When La4O4Se2S (space group Amm2) is calculated with r²SCAN, the electron density-of-states effective mass is 0.84 m_0, the 300 K effective density of conduction-band states NC is 1.9e+19 cm⁻³, the spacing of the two lowest CBs is 1.09 eV, the hole mass is 1.2 m_0, the m*_DOS,h is 1.7 m_0 and the effective density of states for holes at T = 300 K is 5.7e+19 cm⁻³.

We ran r2SCAN+U on A-site-ordered perovskite EuCu3Mn4O12 and found that its magnetic moment is 0.18 μB per atom.